DFT results

We ran PBEsol ΔSCF on r²SCAN+rVV10 geometries on a surface Hf atom (bonded to 5 O, and to N of the adsorbate; 0.6 Å below the adsorbate-free surface's top heavy atom; one of 2 alike) beside intact adsorbed Hf(NMe2)4 on clean monoclinic HfO2(001) slab (adsorbed at a surface density of 0.95 × 10¹⁴ per cm²) (remark: its lab check passed, but had no case like this; the surface is metastable, as it has a lower form; partly dissociated, with a bond stretched by over 18%; includes a rearrangement of the slab; less sure for a transition metal in a compound) and found that its Hf 4f7/2 core-level shift with respect to the substrate line is -0.30 eV.